| crystal | case | theory | remark | result |
|---|---|---|---|---|
| nitrogen on the oxygen site with added fluorine near the interface of a-SiO2 on a-InGaZnO4 | 6.5 Å deep in a-InGaZnO4, measured from interface 1 | TASK | one site in one model; a metastable level in HSE06; the glass itself may hold the carrier; includes a wider rearrangement of the stack; an unsure charge correction; its depth differs with its charge; the same calculation in HSE06 missed its lab check | (+2/+1) charge transition level above the a-InGaZnO4 VBM 0.79 eV |
| Mg_Ga point defect close to the interface of amorphous Al2O3 on amorphous InGaZnO4 | within a-InGaZnO4, 0.2 Å beyond interface 2, first shell of 5 O | r2SCAN | one site in one model; a metastable level in HSE06; the glass itself may hold the carrier; involves a charge at which the stack's own anions bond to each other; the same calculation in HSE06 missed its lab check | (+1/0) charge transition level above the a-InGaZnO4 VBM 0.72 eV |
| an O vacancy with added H near the interface of amorphous HfO2 on amorphous InGaZnO4 | 0.8 Å into the amorphous InGaZnO4 from interface 1 | TASK | one site in one model; one charge is only metastable; the passivant doesn't stay bonded at the defect; includes a wider rearrangement of the stack; the same calculation in HSE06 missed its lab check | (+3/+2) charge transition level above the a-InGaZnO4 VBM 4.03 eV |